Computed values

[TASK] an O vacancy with 2 N in place of 2 O beside it near the interface of amorphous Al2O3 on β-Ga2O3(-201), 1.1 Å into the β-Ga2O3 from interface 1 (remark: one site in one model; a metastable level in HSE06; involves a charge at which two N have bonded as N2 or its anion; the defect moves or rebonds away from this site; includes a wider rearrangement of the stack; a broken-symmetry spin state; the same calculation in HSE06 missed its lab check): (+3/+2) CTL referenced to the VBM of β-Ga₂O₃ = 0.24 eV